First-principles data

Ag4Pd5Mg (space group P4/mmm, No. 123), (101) facet, 12.3 Å film / HISS (remark: doubtful) / electron work function: 4.37 eV
NiCaGe (space group P4/nmm, No. 129), (100) facet, 6.2 Å film / HSE06 / electron work function: 3.15 eV
BaCoSi2, (100) film, about 10 Å thick (on the ordered crystal's own axes), with La for the outermost Ba / AM05 / electron work function: 3.33 eV
Sn2In3PdCa3 (space group P-62m, No. 189), (10-10) facet, 19.6 Å film / HSE03 / electron work function: 3.48 eV
MgSc2N (space group P63/mmc), (10-10) surface, 5.5 Å film / LDA / electron work function: 3.22 eV
AlNi2Ta, (110) thin film, about 13 Å thick / r2SCAN / electron work function: 4.48 eV
Al3CuNi4 (space group P4/mmm, No. 123), (110) facet, 10.2 Å film / r2SCAN / electron work function: 4.83 eV
Ni2Ti4P3 (space group Amm2, No. 38), (010) facet, 5.4 Å film / r²SCAN+rVV10 / electron work function: 3.78 eV
Pt5Ge (space group C2/m, No. 12), (110) facet, 8.9 Å film / BEEF-vdW / electron work function: 5.57 eV
WV2TiN2 (space group Imm2, No. 44), (100) facet, 3.9 Å film / SCAN+rVV10 / electron work function: 3.53 eV
Au2RhSc (space group I-4m2, No. 119), (100) facet, 8.1 Å film / r²SCAN+SOC / electron work function: 4.18 eV
NbWMo (space group C2/m), (100) surface, 7.8 Å film / r2SCAN / electron work function: 3.97 eV